TiTaAl4 (space group Amm2) was studied in PET-MAD-S 1.6 (machine-learned potential), where its arithmetic mean of the Voigt and Reuss shear moduli equals 80.38 GPa and its modulus of elasticity (Hill average) equals 195.8 GPa.
GaAl5Sb3As3 (space group Pm, No. 6) (+1.5% strain applied along the [001] axis) was studied in PET-MAD-S 1.6+D3(BJ) (machine-learned potential), where its strain energy per atom equals 1.891 meV per atom and its σ (uniaxial, tension positive) equals 1.581 GPa.
Within PBE+D3(BJ), VWS4 (space group P-6m2, No. 187) is found to have a DOS within ~0.2 eV of EF of 0.312 states/eV per atom, a spin polarization ratio near the Fermi energy of -36.18 % and a largest single-site spin moment (m_max) of 0.678 μB.
Ti2InN MAX phase (at 12 GPa) was studied in PW91, where its DOS within ~0.2 eV of EF equals 0.463 states/eV per atom.